With r2SCAN+U, we obtain for AlCrUO6 (space group P-31c) a mean electron effective mass of 50.00 electron masses.
With r²SCAN, we obtain for orthorhombic WPaTlO6 (space group Imma, #74) a mean electron effective mass of 0.97 electron masses.